Calculated properties

Calculations on Ba2Ca2Sb2O (space group I4/mmm) with r2SCAN+rVV10 shifted to the HSE06 gap yield a long-wavelength limit of the optical refractive index n∞ of 2.83, an electronic part of the relative permittivity (εel) of 8.03, an index of refraction n for 589 nm light of 3.09, a Δn (long-wavelength limit) of 0.222, a Δn at 589 nm of 0.097 and a photon energy at which the direct absorption coefficient reaches 1 μm⁻¹ of 0.96 eV. With r2SCAN shifted to the HSE06 gap + spin-orbit coupling, we obtain for Tl2ThI4Br2 (space group C2/m) a long-wavelength limit of the optical refractive index n∞ of 2.17, an electronic part of the relative permittivity (εel) of 4.71, an index of refraction n for 589 nm light of 2.29, a Δn (long-wavelength limit) of 0.073, a Δn at 589 nm of 0.091 and a V-number of 13. Calculations on RbKSrH4 (space group I4mm) with r2SCAN+rVV10 shifted to the HSE06 gap yield a long-wavelength limit of the optical refractive index n∞ of 1.63, an electronic part of the relative permittivity (εel) of 2.65, an index of refraction n for 589 nm light of 1.68, a Δn (long-wavelength limit) of 0.011, a Δn at 589 nm of 0.016 and a V-number of 17. Calculations on C8H14N2O5 (space group Cc) with r2SCAN+rVV10 shifted to the HSE06 gap yield a long-wavelength limit of the optical refractive index n∞ of 1.58, an electronic part of the relative permittivity (εel) of 2.51, an index of refraction n for 589 nm light of 1.60, a Δn (long-wavelength limit) of 0.034, a Δn at 589 nm of 0.036 and a V-number of 61.